Simulation summary

Compound; Symmetry; Case; Method; Remark; Result
SiH₂I₂ adsorbate on a bare hexagonal La₂O₃(0001) slab; -; coverage 0.83 per nm², reacted: split into SiH2I (on La and O) and I (on La), 1 I-Si bond opened; RPBE-D3//r2SCAN+rVV10; "not checked against measurements; other products may be lower"; reactive adsorption energy E_ads vs. gas-phase adsorbate (more negative = stronger binding) -2.26 eV
p(2×1)-O/Mo(110) (0.5 ML, threefold hollow); -; "C atom (in C3H8N; bonded to 2 H, N and C) of reacted Hf(NEtMe)4 (split into C9H24HfN3 (on Mo and O) and C3H8N (on Mo)), coverage 0.55 per nm²"; RPBE ΔSCF on r2SCAN+rVV10 geometries; "not checked against measurements; other products may be lower"; core-level C 1s binding-energy shift (relative to C bonded to 2 H, N and C in gaseous Hf(NEtMe)4, after adding the adsorbate-free surface's work function) -0.66 eV
amorphous In-Zn mixed oxide with a molar In-to-Zn ratio of 1:2; -; "O atom (bonded to 2 In and 2 Zn; 3.84 Å from the defect) at interstitial H (charge +1; as a hydroxyl; nearest metals In at 2.5 Å, In at 2.5 Å, In at 2.6 Å, In at 2.7 Å and In at 3.5 Å)"; LAK on r2SCAN geometries; "such values missed their lab check; a learned potential made the glass; includes a lasting rearrangement of the glass"; ¹⁷O quadrupolar coupling constant C_Q 2.06 MHz
SiH₄* + F* → SiH₃* + HF* at the Si-terminated (021) facet of ZrSi₂, Miller indices referred to axes c < a < b; -; -; rev-vdW-DF2; not checked against measurements; ΔE_rxn (species adsorbed separately) 0.25 eV
bare Rh(111) surface; -; gain peak (mostly the symmetric C-H stretch of CH3 bonded to In) in the infrared difference spectrum (after less before, reacting groups only, field normal to the surface, 20 cm-1 line width) of the step InMe3 → InMe2* + Me*, 1.0 nm² cell; r2SCAN+rVV10; "not checked against measurements; the product may have lower forms"; per-cell gain in infrared absorption intensity, given as that of one equally tall line 8.8 km/mol
initially bare Al(100), after adsorbing 12.6 S per nm²; -; 1.27 nm² cell; r2SCAN+rVV10; a rebuilt layer, which a real surface needn't reach; "avg. Bader partial charge prior to modification, surface Al binding 2 added S 0.00 e; average Bader charge on surface Al atoms with 2 added S, after surface modification 1.02 e; mean interatomic distance, prior to modification, along the Al–Al back bonds that stay intact, for surface Al binding 2 added S 2.846 Å; ⟨d(Al–Al)⟩ of the intact back bonds after modification for surface Al bonded to 2 of the added S atoms 2.931 Å"
gas-phase ligand exchange Pt(CH3)3Cp + AlCl3 → Pt(CH3)3Cl + AlCpCl2; -; -; ωB97M-V//ωB97X-D3(BJ); -; "Eckart tunnelling correction κ for the highest-energy TS at 100 °C 1; Eckart tunnelling correction κ for the highest-energy TS at 200 °C 1; Eckart tunnelling correction κ for the highest-energy TS at 300 °C 1; Eckart tunnelling correction κ for the highest-energy TS at 400 °C 1"
aqueous half-reaction [PtCl₂(OH)₂(H₂O)₂] + 2 e⁻ ⇌ [PtCl₂(OH)₂]²⁻ + 2 H₂O; -; -; PBE0-D3(BJ)/SMD//B3LYP-D4 with 12 explicit outer waters; the method's mean absolute error on like measurements is 0.19 V; standard reduction potential on the SHE scale 0.78 V
an extra Hf atom in amorphous Ta50Si20N30; -; relaxed from the largest voids, mean over sites; DFT (r2SCAN); "this method missed its lab check; a learned potential made the glass; other atoms move most in some hops; an estimate, as the glass settled further at some sites; a lower path may be missing; single hops understate the barrier to diffusion"; solution energy at the transition state of the lowest-barrier hop (bulk Hf reference) 2.08 eV
wurtzite gallium(III) nitride; P6₃mc; N-site As neighboring Ga-site Mn, charge -1, spin 5/2, about C3v symmetry, nucleus: Ga with 4 N at 1.96 to 1.98 Å, 5.66 Å from the atom with the most spin; r2SCAN on HSE06 geometries; -; "⁶⁹Ga quadrupolar coupling constant CQ 9.28 MHz; site spin magnetisation (Voronoi-cell integration) 0.005 electrons"
Si(100)-(2×1):F with one F per dimer atom; -; "etch step F2(g) → F (on a further Si) + F (on the site's own Sn and its neighbour Si), with the surface's Sn-Si parted (the first reaction of F2 near the Sn-Si back bond of (*Si)2(*SiF)SnF; Sn in place of the reacting Si atom), 1.18 nm² cell"; r2SCAN+rVV10; "this method missed its lab check on barriers; another bond may react more easily; no saddle was found; the barrier from the intact adsorbed state is unknown"; barrier height above the first point on the reaction path 0.00 eV
ferroelectric o-phase (Pca21) Hf₀.₅Zr₀.₅O₂ (001) layer between two grounded Ta-terminated TaN (111) contacts; -; 8 cation planes thick, ordered alloy, rock-salt TaN strained to fit the film, abrupt single-domain model, polarization counted from cubic fluorite, with 1/2 O removed and 1/2 N added for each outermost cation at its top interface, polarized toward the top interface; RPBE on r2SCAN+rVV10 geometries; "not checked against measurements; an electrode reconstructed; a band edge is near the Fermi level in r2SCAN+rVV10, so carriers may spill into the film; electrons in the film probably pin an interface's barrier; an electrode reconstructed in the reference capacitor"; change in electron barrier height at the top interface relative to the stoichiometric interface -1.51 eV
cubic zinc telluride (ZnTe); F-43m; brittle cleavage parallel to the (100) crystallographic plane, cut between atomic planes 1.53 Å apart, with Zn outermost on one side and Te on the other; DFT (r2SCAN); -; "tensile stress across the cleavage plane when rigidly opened by 1.05 Å 16.1 GPa; tensile stress across the cleavage plane when rigidly opened by 1.4 Å 13.9 GPa; tensile stress across the cleavage plane when rigidly opened by 1.9 Å 7.14 GPa; tensile stress across the cleavage plane when rigidly opened by 2.6 Å 2.30 GPa; tensile stress across the cleavage plane when rigidly opened by 3.6 Å 0.57 GPa"
orthorhombic hafnium dioxide (HfO₂); Pca2₁; O-site F neighboring Hf-site Y, charge -1, spin 1/2, on the O site with 3 Hf at a mean 2.10 Å, about C1 symmetry, nucleus: Hf with 7 O at 2.06 to 2.25 Å, 3.15 Å from the atom with the most spin; PBEsol on HSE06 geometries; "this charge is never the stable one; the electron may be partly the host's own"; site spin magnetisation (Voronoi-cell integration) 0.200 electrons
antipolar Pbca phase of ZrO₂ with 3.12% cation-site La and 1.56% anion-site H substitution; -; stress-free, one quasi-random Zr31LaO63H cell; HSE06 on r2SCAN+rVV10 geometries; not checked against measurements; calculated band gap (counting any defect levels) 5.34 eV
gaseous Ga2(C2H6NO)2(Et)4 in the saturated vapor over solid Ga2(C2H6NO)2(Et)4 (C2H6NO has SMILES NCC[O-]); -; molecular crystal, space group P21/c, 2 formula units per primitive cell, hypothetical packing copied from the Al analogue; r2SCAN+rVV10//rev-vdW-DF2; "the same calculation in rev-vdW-DF2 missed its lab check on differences between like compounds; melting and decomposition are ignored; the molecule's bonding changes as it leaves the crystal"; mole fraction in the saturated vapor at a total pressure of 1 Torr 0.75
short-circuited Ru(0001)/HfO₂(111)/Ru(0001) capacitor with a polar Pca2_1 film; -; 6 cation planes thick, hcp Ru strained to fit the film, abrupt single-domain model, polarization counted from cubic fluorite, with 1/2 N added for each outermost cation at its top interface, polarized toward the top interface, at the interface that the polarization points toward; r2SCAN+rVV10; not checked against measurements; "distance between the film's outermost cation plane and the first electrode plane 2.93 Å; buckling of the interfacial electrode plane 0.17 Å; electrode Bader charge (half nearest the interface) 3.49 e/nm²; mean Bader charge q_Bader of the film's outermost N -1.14 e; mean Bader charge q_Bader of the film's outermost O -1.27 e; maximum protrusion of film nitrogen beyond the film's outermost cations 1.80 Å"
wurtzite-structure MgO with 4 of its Mg atoms replaced by Zn, 16 formula units per cell; -; one quasi-random cell, stress-free, space group P1; r2SCAN+rVV10; "not checked against measurements; the wurtzite cell's phonons weren't tested"; "average Mg bond length 2.030 Å; Mg-site ECoN 4.9; average Zn bond length 2.052 Å; Zn-site ECoN 4.8"
amorphous In-Ga-Zn oxide (In:Ga:Zn = 1:3:2); -; O atom (bonded to 1 In, 1 Ga and 2 Zn at 1.91 to 2.16 Å), defect-free, quenched sample 8; r2SCAN with semicore states; "such values missed their lab check; a learned potential made the glass"; ¹⁷O quadrupolar coupling constant C_Q 3.43 MHz
amorphous In-Zn mixed oxide with a molar In-to-Zn ratio of 2:1; -; "In atom (bonded to 6 O; 2.56 Å from the defect) at interstitial H (charge -1; as a hydroxyl; nearest metals Zn at 2.5 Å, In at 2.6 Å, In at 2.6 Å, Zn at 2.7 Å and In at 2.9 Å)"; LAK on r2SCAN geometries; "such values missed their lab check, which had only other elements; a learned potential made the glass; it may ionize in a larger cell; metals trap two of the electrons, and in HSE06 such forms are almost never as stable as charge +1; includes a lasting rearrangement of the glass"; ¹¹⁵In quadrupole coupling C_Q (eQV_zz/h) -124 MHz
CH₃CH₂O adsorbed on Ru(0001) precovered with 1.3 cod per nm²; -; 1.59 nm² cell, cod: 1,5-cyclooctadiene; r2SCAN+rVV10//rev-vdW-DF2; the same calculation in rev-vdW-DF2 missed its lab check on clean surfaces; formation energy relative to CH₄(g), H₂O(g) and H₂(g) 0.92 eV
a-InGaZnO₄ surface at a coverage of 6.9 OH/nm²; -; "band of the O-H stretch of hydrogen-bonded OH bonded to Ga and In (the higher in wavenumber of 2 such; one mode per cell) at the reacting site before the step O-H* + O-WF5* → (O)2WF4* + HF (earlier: WF6 binds at O-H and loses F as HF), 1.2 nm² cell"; rev-vdW-DF2; "not checked against measurements; one small patch, and a learned potential made the glass"; IR intensity per cell with the field normal to the surface 17 km/mol
In-Ga-Zn oxide (amorphous, 1:2:1 metal atomic ratio); -; "Zn atom (neighbours O at 1.96, 2.03, 2.09 and 2.17 Å; nearest metal Ga at 2.93 Å), defect-free, quenched sample 5"; LAK ΔSCF on r2SCAN geometries; "not checked against measurements; a learned potential made the glass"; zinc 2p core-level binding energy minus its mean value in the film without defects 0.63 eV
tetragonal InAlP₂; P-4m2; Al-site Pt; r2SCAN with HSE06 band edges; -; "ZPL of the conduction-band-to-defect transition (initial charge state 0) 1.26 eV; relaxation energy E_rel (electron capture, initial charge 0) 0.21 eV; mean phonon energy Eph for capture of an electron by the 0 charge state 32 meV; lower limit of the Huang-Rhys parameter for electron capture at q = 0 6.5; classical ΔEb for nonradiative electron capture at charge 0 1.33 eV; photoluminescence linewidth at room temperature for recombination of a conduction-band electron with the defect in charge state 0 0.26 eV"